Computed values

formula, symmetry, method, remark, result
Mg6AlSn, P4/mmm, PET-OMat-S (machine-learned potential), -, elastic tensor component C44 21.63 GPa; ν (Hill average) 0.305; longitudinal sound velocity vl (polycrystalline) 4.876 km/s; polycrystalline transverse sound velocity 2.581 km/s; θD^el 307.5 K
LiScC, F-43m, DFT-PBEsol, -, elastic tensor component C44 48.37 GPa; ν (Hill average) 0.247; longitudinal sound velocity vl (polycrystalline) 8.380 km/s; polycrystalline transverse sound velocity 4.860 km/s; θD^el 696.1 K
ordered RuGa0.5Al0.5, P4/mmm, MACE-MPA-0 (machine-learned potential), -, elastic tensor component C44 104.1 GPa; ν (Hill average) 0.268; longitudinal sound velocity vl (polycrystalline) 6.092 km/s; polycrystalline transverse sound velocity 3.431 km/s; θD^el 473.6 K
NbRuSi, P4/nmm, MACE-MPA-0 (machine-learned potential), -, elastic tensor component C44 97.64 GPa; ν (Hill average) 0.297; longitudinal sound velocity vl (polycrystalline) 6.247 km/s; polycrystalline transverse sound velocity 3.358 km/s; θD^el 448.5 K
ZnTaN2, I41/amd, PET-MAD-S 1.6 (machine-learned potential), -, elastic tensor component C44 110.8 GPa; ν (Hill average) 0.280; longitudinal sound velocity vl (polycrystalline) 6.442 km/s; polycrystalline transverse sound velocity 3.564 km/s; θD^el 546.2 K
CaAlLaAg, P4mm, DFT-HSE06, -, elastic tensor component C44 29.80 GPa; ν (Hill average) 0.265; longitudinal sound velocity vl (polycrystalline) 3.910 km/s; polycrystalline transverse sound velocity 2.210 km/s; θD^el 244.0 K
ordered Cd0.75Hg0.25S0.5Se0.5, R3m, Stillinger-Weber (force field), -, elastic tensor component C44 29.07 GPa; ν (Hill average) 0.271; longitudinal sound velocity vl (polycrystalline) 4.106 km/s; polycrystalline transverse sound velocity 2.301 km/s; θD^el 256.4 K
Y4Ti4Ga3Ge, I4mm, PET-OMat-S (machine-learned potential), -, elastic tensor component C44 39.54 GPa; ν (Hill average) 0.283; longitudinal sound velocity vl (polycrystalline) 4.791 km/s; polycrystalline transverse sound velocity 2.637 km/s; θD^el 314.2 K
Cs2SN2, R-3m, PET-MAD-S 1.6+D3(BJ) (machine-learned potential), -, elastic tensor component C44 8.19 GPa; ν (Hill average) 0.258; longitudinal sound velocity vl (polycrystalline) 2.795 km/s; polycrystalline transverse sound velocity 1.596 km/s; θD^el 171.5 K
ZrRuZn, P-62m, PET-OMat-S (machine-learned potential), -, elastic tensor component C44 54.85 GPa; ν (Hill average) 0.361; longitudinal sound velocity vl (polycrystalline) 4.942 km/s; polycrystalline transverse sound velocity 2.308 km/s; θD^el 301.4 K
MgYCuP2, P3m1, PET-MAD-S 1.6 (machine-learned potential), -, elastic tensor component C44 47.86 GPa; ν (Hill average) 0.231; longitudinal sound velocity vl (polycrystalline) 5.813 km/s; polycrystalline transverse sound velocity 3.437 km/s; θD^el 424.3 K
AlHf4N4, I4/m, PET-OMat-S (machine-learned potential), -, elastic tensor component C44 83.94 GPa; ν (Hill average) 0.328; longitudinal sound velocity vl (polycrystalline) 4.821 km/s; polycrystalline transverse sound velocity 2.439 km/s; θD^el 350.7 K
Ta2RhPd, P4/mmm, PET-OMat-S (machine-learned potential), -, elastic tensor component C44 107.6 GPa; ν (Hill average) 0.351; longitudinal sound velocity vl (polycrystalline) 4.530 km/s; polycrystalline transverse sound velocity 2.169 km/s; θD^el 287.3 K
PtNi2Co3, P4/mmm, EAM (force field), -, elastic tensor component C44 102.7 GPa; ν (Hill average) 0.345; longitudinal sound velocity vl (polycrystalline) 4.781 km/s; polycrystalline transverse sound velocity 2.323 km/s; θD^el 343.3 K
calcium zirconium trioxide, R-3, MACE-MPA-0 (machine-learned potential), -, elastic tensor component C44 46.09 GPa; ν (Hill average) 0.306; longitudinal sound velocity vl (polycrystalline) 6.620 km/s; polycrystalline transverse sound velocity 3.500 km/s; θD^el 480.9 K
Sr2Al3Ge, R-3m, MACE-MPA-0 (machine-learned potential), -, elastic tensor component C44 31.52 GPa; ν (Hill average) 0.225; longitudinal sound velocity vl (polycrystalline) 4.769 km/s; polycrystalline transverse sound velocity 2.841 km/s; θD^el 327.5 K
defect chalcopyrite zinc indium telluride, -, PET-OMAD-S (machine-learned potential), -, elastic tensor component C44 21.39 GPa; ν (Hill average) 0.272; longitudinal sound velocity vl (polycrystalline) 2.971 km/s; polycrystalline transverse sound velocity 1.662 km/s; θD^el 172.3 K
TiIrGeSi, P4mm, DFT-PBEsol, -, "elastic tensor component C44 47.69 GPa; direction-averaged Drude plasma frequency 4.603 eV; Drude ħω_p (ab-plane component) 4.769 eV; intraband plasma frequency ωp (E ∥ c) 4.251 eV; product of resistivity and electron mean free path, averaged over directions 11.92 10⁻¹⁶ Ω m²; basal-plane ρλ 11.56 10⁻¹⁶ Ω m²"
CaRu2GeP, I4mm, PET-OMat-S (machine-learned potential), -, elastic tensor component C44 60.37 GPa; ν (Hill average) 0.246; longitudinal sound velocity vl (polycrystalline) 5.520 km/s; polycrystalline transverse sound velocity 3.205 km/s; θD^el 409.7 K
Pb2AlTaO6, Fm-3m, DFT-PBEsol, -, elastic tensor component C44 110.0 GPa; ν (Hill average) 0.279; longitudinal sound velocity vl (polycrystalline) 5.664 km/s; polycrystalline transverse sound velocity 3.136 km/s; θD^el 454.4 K
CuSnAsTe, R3m, PET-OMAD-S (machine-learned potential), -, elastic tensor component C44 17.38 GPa; ν (Hill average) 0.346; longitudinal sound velocity vl (polycrystalline) 3.682 km/s; polycrystalline transverse sound velocity 1.786 km/s; θD^el 199.8 K
scheelite-type hafnium germanate, -, DFT-PBEsol, -, elastic tensor component C44 80.82 GPa; highest Γ-point phonon frequency of the simulation cell 772.5 1/cm; ν (Hill average) 0.315; longitudinal sound velocity vl (polycrystalline) 6.567 km/s; polycrystalline transverse sound velocity 3.412 km/s; θD^el 524.2 K
Nb4Li3, P6/mmm, MACE-MPA-0 (machine-learned potential), doubtful: the cell is unstable against strain in DFT, elastic tensor component C44 28.99 GPa; ν (Hill average) 0.341; longitudinal sound velocity vl (polycrystalline) 4.576 km/s; polycrystalline transverse sound velocity 2.245 km/s; θD^el 297.1 K
TaRu2Ag, I-4m2, MACE-MPA-0 (machine-learned potential), -, elastic tensor component C44 91.94 GPa; ν (Hill average) 0.361
ordered Mg0.25Cd0.25Zn0.5S, I-42m, MACE-MPA-0+D3(BJ) (machine-learned potential), -, elastic tensor component C44 32.03 GPa; highest Γ-point phonon frequency of the simulation cell 363.2 1/cm; ν (Hill average) 0.354; longitudinal sound velocity vl (polycrystalline) 5.089 km/s; polycrystalline transverse sound velocity 2.416 km/s; θD^el 291.0 K
AuSn2Sb, R3m, PET-OMAD-S (machine-learned potential), -, elastic tensor component C44 23.10 GPa; ν (Hill average) 0.390; longitudinal sound velocity vl (polycrystalline) 2.992 km/s; polycrystalline transverse sound velocity 1.270 km/s; θD^el 144.8 K
ZnAg2SnTe4, I-42m, DFT-PBEsol, -, elastic tensor component C44 21.23 GPa; ν (Hill average) 0.357; longitudinal sound velocity vl (polycrystalline) 3.310 km/s; polycrystalline transverse sound velocity 1.561 km/s; θD^el 166.1 K
AgIn3As2Te2, P-4m2, PET-OMAD-S (machine-learned potential), -, elastic tensor component C44 25.34 GPa; ν (Hill average) 0.326; longitudinal sound velocity vl (polycrystalline) 3.501 km/s; polycrystalline transverse sound velocity 1.777 km/s; θD^el 189.6 K
TaV3In2C2, P3m1, PET-MAD-S 1.6 (machine-learned potential), -, elastic tensor component C44 96.70 GPa; ν (Hill average) 0.240; longitudinal sound velocity vl (polycrystalline) 5.391 km/s; polycrystalline transverse sound velocity 3.154 km/s; θD^el 433.1 K
WAg2Cu, I4/mmm, PET-OMat-S (machine-learned potential), -, elastic tensor component C44 63.41 GPa; ν (Hill average) 0.380
V4AuSiC2, P-6m2, DFT-PBEsol, -, elastic tensor component C44 105.9 GPa; ν (Hill average) 0.295; longitudinal sound velocity vl (polycrystalline) 6.596 km/s; polycrystalline transverse sound velocity 3.555 km/s; θD^el 521.8 K
Cd3Hg2Zn3S8, P3m1, PET-MAD-S 1.6+D3(BJ) (machine-learned potential), -, elastic tensor component C44 15.17 GPa; ν (Hill average) 0.371; longitudinal sound velocity vl (polycrystalline) 4.073 km/s; polycrystalline transverse sound velocity 1.847 km/s; θD^el 218.2 K